According to rev-vdW-DF2, SiF₂* → SiF* + F* on the Si/Ti-terminated C54-TiSi₂(131) surface (lattice parameters a < b < c) has a dTS(F-Si), breaking bond of 2.11 Å, a transition-state imaginary-mode wavenumber with immobile slab atoms, sign dropped of 158 cm^-1, a net Bader charge of the adsorbate at the transition state of -0.68 e and a zero-point energy contribution to the forward activation barrier of -0.02 eV.